Q: What does r2SCAN+rVV10 with HSE06 band edges give for AgScSe2(10-10) with a potassium triselenide (110) overlayer?
A: The valence band offset (K2Se3 relative to AgScSe2) is -0.877 eV and the conduction band offset (K2Se3 relative to AgScSe2) is -0.744 eV.

Task: estimate the r2SCAN+rVV10 with HSE06 band edges result for cubic lanthanum aluminate (110) with a ruthenium diphosphide (010) overlayer.
Answer: valence band offset (RuP2 relative to LaAlO3) 1.72 eV and conduction band offset (RuP2 relative to LaAlO3) -2.10 eV

Task: estimate the r2SCAN+rVV10 with HSE06 band edges result for bismuth tantalate (010) with an aluminum nitride (11-20) overlayer.
Answer: valence band offset (AlN relative to BiTaO4) 1.15 eV and conduction band offset (AlN relative to BiTaO4) 2.58 eV

Q: What does r2SCAN+rVV10 with HSE06 band edges give for indium phosphide (110) with a calcium hydride iodide (001) overlayer?
A: The valence band offset (CaHI relative to InP) is -1.38 eV and the conduction band offset (CaHI relative to InP) is 1.16 eV.